DFT results

SiMe3Cl adsorbed on bare RuO2(110), coverage 0.85 per nm², intact by vdW-DF2 (remark: at best metastable, as a reacted form is lower in r2SCAN+rVV10) => shortest bond from adsorbate Cl to surface Ru 2.67 Å
TiCl4 adsorbed on bare Ru(0001), coverage 0.99 per nm², intact by r2SCAN+rVV10 => shortest bond from adsorbate Cl to surface Ru 2.50 Å, shortest bond from adsorbate Ti to surface Ru 2.19 Å, largest change in Ti-Cl bond length on adsorption 0.299 Å